According to r2SCAN, Sn₄Sb in R3̄m has a spin polarisation of the current, negative for the minority spin of 0.00 %, a lowest plasma frequency of any direction of 6.22 eV, a highest plasma frequency of any direction of 7.24 eV, a resistivity times mean free path of 12.2 10⁻¹⁶ Ω m², a resistivity times mean free path, along the best axis of 11.2 10⁻¹⁶ Ω m² and a resistivity times mean free path, along the worst axis of 15.0 10⁻¹⁶ Ω m².
According to r²SCAN+rVV10, PbRe₂O₆ in R3̄m has a spin polarisation of the current, negative for the minority spin of 0.00 %, a root-mean-square Fermi velocity of 4.43 10⁵ m/s, a lowest plasma frequency of any direction of 0.92 eV, a resistivity times mean free path of 28.7 10⁻¹⁶ Ω m², a resistivity times mean free path, along the best axis of 11.0 10⁻¹⁶ Ω m² and a resistivity times mean free path, along the worst axis of 143.6 10⁻¹⁶ Ω m².
At the r2SCAN level, KSr3Ti2Ta2O12 in P4/mmm shows a spin polarisation of the current, negative for the minority spin of 0.00 %, a lowest plasma frequency of any direction of 1.98 eV, a highest plasma frequency of any direction of 2.72 eV, a resistivity times mean free path of 31.8 10⁻¹⁶ Ω m², a resistivity times mean free path, along the best axis of 28.0 10⁻¹⁶ Ω m² and a resistivity times mean free path, along the worst axis of 43.7 10⁻¹⁶ Ω m².
According to r2SCAN, Zr₂AlN in P6₃/mmc has a spin polarisation of the current, negative for the minority spin of 0.00 %, a lowest plasma frequency of any direction of 3.77 eV, a highest plasma frequency of any direction of 4.27 eV, a resistivity times mean free path of 16.1 10⁻¹⁶ Ω m², a resistivity times mean free path, along the best axis of 15.8 10⁻¹⁶ Ω m² and a resistivity times mean free path, along the worst axis of 16.6 10⁻¹⁶ Ω m².
At the r²SCAN+rVV10 level, Rb6Ba2Pd in P-3m1 shows a spin polarisation of the current, negative for the minority spin of 0.00 %, a root-mean-square Fermi velocity of 6.23 10⁵ m/s, a lowest plasma frequency of any direction of 2.64 eV, a resistivity times mean free path of 30.4 10⁻¹⁶ Ω m², a resistivity times mean free path, along the best axis of 26.4 10⁻¹⁶ Ω m² and a resistivity times mean free path, along the worst axis of 43.4 10⁻¹⁶ Ω m².
According to r2SCAN, Bi₂Sn₂Te₃ in R3̄m has a spin polarisation of the current, negative for the minority spin of 0.00 %, a lowest plasma frequency of any direction of 4.61 eV, a highest plasma frequency of any direction of 4.68 eV, a resistivity times mean free path of 15.9 10⁻¹⁶ Ω m², a resistivity times mean free path, along the best axis of 15.7 10⁻¹⁶ Ω m² and a resistivity times mean free path, along the worst axis of 16.0 10⁻¹⁶ Ω m².
According to r2SCAN, CrB-type YGe has a spin polarisation of the current, negative for the minority spin of 0.00 %, a lowest plasma frequency of any direction of 2.02 eV, a highest plasma frequency of any direction of 5.71 eV, a resistivity times mean free path of 18.4 10⁻¹⁶ Ω m², a resistivity times mean free path, along the best axis of 8.3 10⁻¹⁶ Ω m² and a resistivity times mean free path, along the worst axis of 69.8 10⁻¹⁶ Ω m².
According to r2SCAN, γ-molybdenum monocarbide in P6̄m2 has a spin polarisation of the current, negative for the minority spin of 0.00 %, a lowest plasma frequency of any direction of 3.90 eV, a highest plasma frequency of any direction of 4.39 eV, a resistivity times mean free path of 17.2 10⁻¹⁶ Ω m², a resistivity times mean free path, along the best axis of 15.9 10⁻¹⁶ Ω m² and a resistivity times mean free path, along the worst axis of 20.6 10⁻¹⁶ Ω m².
According to r2SCAN, Hf₂WOs in Fm3̄m has a spin polarisation of the current, negative for the minority spin of 0.00 %, a lowest plasma frequency of any direction of 6.98 eV, a highest plasma frequency of any direction of 6.98 eV, a resistivity times mean free path of 6.8 10⁻¹⁶ Ω m², a resistivity times mean free path, along the best axis of 6.8 10⁻¹⁶ Ω m² and a resistivity times mean free path, along the worst axis of 6.8 10⁻¹⁶ Ω m².
At the r2SCAN level, 3R-TaS2 in R3m shows a spin polarisation of the current, negative for the minority spin of 0.00 %, a lowest plasma frequency of any direction of 0.56 eV, a highest plasma frequency of any direction of 3.64 eV, a resistivity times mean free path of 16.8 10⁻¹⁶ Ω m², a resistivity times mean free path, along the best axis of 11.4 10⁻¹⁶ Ω m² and a resistivity times mean free path, along the worst axis of 413.4 10⁻¹⁶ Ω m².
According to r2SCAN, Rh₂Si in Fm3̄m has a spin polarisation of the current, negative for the minority spin of 0.00 %, a lowest plasma frequency of any direction of 7.90 eV, a highest plasma frequency of any direction of 7.90 eV, a resistivity times mean free path of 6.4 10⁻¹⁶ Ω m², a resistivity times mean free path, along the best axis of 6.4 10⁻¹⁶ Ω m² and a resistivity times mean free path, along the worst axis of 6.4 10⁻¹⁶ Ω m².
According to r²SCAN+rVV10, Zn₃In in Cmcm has a spin polarisation of the current, negative for the minority spin of 0.00 %, a root-mean-square Fermi velocity of 13.92 10⁵ m/s, a lowest plasma frequency of any direction of 7.07 eV, a resistivity times mean free path of 10.1 10⁻¹⁶ Ω m², a resistivity times mean free path, along the best axis of 8.6 10⁻¹⁶ Ω m² and a resistivity times mean free path, along the worst axis of 14.0 10⁻¹⁶ Ω m².
According to r²SCAN+rVV10, Sr₄Ge₃N₂ in P2₁/m has a spin polarisation of the current, negative for the minority spin of 0.00 %, a root-mean-square Fermi velocity of 4.51 10⁵ m/s, a lowest plasma frequency of any direction of 0.31 eV, a resistivity times mean free path of 64.6 10⁻¹⁶ Ω m², a resistivity times mean free path, along the best axis of 22.6 10⁻¹⁶ Ω m² and a highest plasma frequency of 3.32 eV.
At the r2SCAN level, PaTcGe in Pnma shows a spin polarisation of the current, negative for the minority spin of 0.00 %, a lowest plasma frequency of any direction of 1.23 eV, a highest plasma frequency of any direction of 2.26 eV, a resistivity times mean free path of 32.1 10⁻¹⁶ Ω m², a resistivity times mean free path, along the best axis of 19.4 10⁻¹⁶ Ω m² and a resistivity times mean free path, along the worst axis of 54.4 10⁻¹⁶ Ω m².
According to r2SCAN, WGe2 in I4/mmm has a spin polarisation of the current, negative for the minority spin of 0.00 %, a lowest plasma frequency of any direction of 2.64 eV, a highest plasma frequency of any direction of 3.39 eV, a resistivity times mean free path of 35.9 10⁻¹⁶ Ω m², a resistivity times mean free path, along the best axis of 28.4 10⁻¹⁶ Ω m² and a resistivity times mean free path, along the worst axis of 41.3 10⁻¹⁶ Ω m².
According to r²SCAN+rVV10, CuSb2 in Fm-3m has a spin polarisation of the current, negative for the minority spin of 0.00 %, a root-mean-square Fermi velocity of 13.80 10⁵ m/s, a lowest plasma frequency of any direction of 9.63 eV, a resistivity times mean free path of 7.5 10⁻¹⁶ Ω m², a resistivity times mean free path, along the best axis of 7.5 10⁻¹⁶ Ω m² and a resistivity times mean free path, along the worst axis of 7.5 10⁻¹⁶ Ω m².